First-principles data

Compound; System; Theory; Remark; Activation barrier (from the adsorbed state) [eV]; Transition-state energy (relative to the separated reactants) [eV]
dehydrated a-SiO2 (1.4 free OH nm⁻², strained and exposed Si); reaction O-H* + AsH3 → O-AsH2* + H2, 1.45 nm² supercell; optB88-vdW//r2SCAN+rVV10; "r2SCAN+rVV10 missed its lab check on barriers; one patch of a glass that a learned potential made; the slab has a lower form"; 2.27; 1.85